DFT results

At the SCAN+rVV10 level, monoclinic Nb2TeSeS2 (space group Pm) (remark: doubtful: it includes the strain energy of another functional's geometry) shows a formation energy of -0.94 eV per atom.

According to OFR2, orthorhombic strontium palladium phosphide Sr3PdP4 (space group Immm) (remark: doubtful: it includes the strain energy of another functional's geometry) has a formation energy of -1.01 eV per atom.

At the r2SCAN+D3(BJ)-ATM level, V5S4 (space group I4/m) shows a formation energy of -1.13 eV per atom.

According to r2SCAN+D3(BJ), tetragonal strontium silver germanide SrAgGe3 (space group I4mm) (remark: doubtful: it includes the strain energy of another functional's geometry) has a formation energy of -0.29 eV per atom.

According to r2SCAN, orthorhombic Hf4Mg4SbAs3 (space group Amm2) has a formation energy of -0.59 eV per atom.

At the PBEsol level, SrAu5Ga (space group I-4m2) shows a formation energy of -0.42 eV per atom.

At the BLYP level, Fe4CoNiSn6 (space group Immm) (remark: doubtful: it includes the strain energy of another functional's geometry) shows a formation energy of 0.18 eV per atom.

At the PET-OMAD-S (machine-learned potential) level, hexagonal Mg-Y-Zn compound MgYZn (space group P-62m) shows a formation energy of -0.29 eV per atom.

At the r2SCAN level, monoclinic RhSeI (space group P21/m) (remark: doubtful: it includes the strain energy of another functional's geometry) shows a formation energy of -0.50 eV per atom.

According to PBEsol, tetragonal cesium silver cadmium telluride CsAgCdTe2 (space group I-4m2) has a formation energy of -0.57 eV per atom.

At the HSE06 level, BaAg3In4 (space group P4/mmm) (remark: doubtful: it includes the strain energy of another functional's geometry) shows a formation energy of -0.23 eV per atom.

According to LDA, orthorhombic Mg-Ni-Ga compound Mg2NiGa3 (space group Cmcm) (remark: doubtful: it includes the strain energy of another functional's geometry) has a formation energy of -0.21 eV per atom.

At the HSE06 level, tetragonal Ti-Pd-Zn compound TiPd2Zn (space group I4/mmm) shows a formation energy of -0.74 eV per atom.

When TiAl (L10 (γ), P4/mmm) is measured, the formation enthalpy is -75.3 kJ/mol (298 K). At the r2SCAN level, orthorhombic titanium aluminide (space group Pmma) shows a formation energy of -0.34 eV per atom.

At the optB86b-vdW level, HgSnBi2 (space group R-3m) (remark: doubtful: it includes the strain energy of another functional's geometry) shows a formation energy of 0.07 eV per atom.

According to LDA, Rb2ScSbTe4 (space group P2/m) has a formation energy of -0.95 eV per atom.